DFT results

GGA-PBE predicts that Mg5Be2B13 in R-3m has a density of 2.59 g/cm³, an energy above competing phases of 113 meV/atom, a cohesive energy of 4.82 eV/atom and a states at Fermi level of 0.16 per eV per atom.